HISS gives a (110) slab of orthorhombic NbPdSi in Pnma (t<sub>film</sub> = 4.9 Å) a density of states within about 0.2 eV of the Fermi level of 0.371 states/eV per atom. HSE06 predicts that the (11-20) surface of CaSnTeO6 in P312 (10.6 Å film) has a computed smallest direct gap of 3.284 eV. HSE06 gives a neutral Rh vacancy in CaLaRh2 in P4/mmm (32-atom cell) a density of states within about 0.4 eV of the Fermi level of 0.340 states/eV per atom. HSE06 gives a neutral missing vanadium atom (Va<sub>V</sub>) (site 1 of 2) in trigonal C<sub>3</sub>Ta<sub>4</sub>V<sub>2</sub> in P3m1 (36 atoms per supercell) a density of states within about 0.4 eV of the Fermi level of 0.291 states/eV per atom. SCAN+rVV10 gives Ni substituting for Mg in MgAl2O4 in Cmcm (1 in 6) (remark: doubtful: it includes the strain energy of another functional's geometry) a substitution energy of 3.97 eV. r2SCAN gives a neutral missing Ru atom (v<sub>Ru</sub>) in orthorhombic Ag<sub>2</sub>RuZn<sub>5</sub> in Fmmm (32-atom supercell, elemental reference states) a defect formation energy of 0.82 eV. r2SCAN gives a (010) slab of orthorhombic LaNi<sub>2</sub>Zn<sub>5</sub> in Immm (t<sub>film</sub> = 3.6 Å) a work function of 3.66 eV. PBEsol+D3(BJ) predicts that a Ga-for-Hg substitution (Ga<sub>Hg</sub>) in cubic Hg<sub>3</sub>MgTe<sub>4</sub> in P-43m (substitution level 1/12) (remark: doubtful: it includes the strain energy of another functional's geometry) has a substitution energy of 0.05 eV. LDA predicts that a Pb-for-Nb substitution (Pb<sub>Nb</sub>) in monoclinic Ba<sub>2</sub>LaNbO<sub>6</sub> in C2/m (substitution level 1/4) has a net spin moment of the cell of 1 μB and a largest spin moment on one atom of 0.118 μB. HSE06 predicts that a (100) slab of monoclinic iridium monosilicide (IrSi) in P2<sub>1</sub>/c (t<sub>film</sub> = 4.2 Å) (remark: doubtful: it includes the strain energy of another functional's geometry) has a surface energy of 1.72 J/m². HSE06 predicts that a (10-11) slab of rhombohedral AuPd<sub>2</sub>Sn<sub>4</sub> in R-3m (t<sub>film</sub> = 11.2 Å) (remark: doubtful: it includes the strain energy of another functional's geometry) has a surface energy of 0.65 J/m². HSE06 predicts that LaScGa2 in Fm-3m has a density of states within about 0.4 eV of the Fermi level of 0.389 states/eV per atom.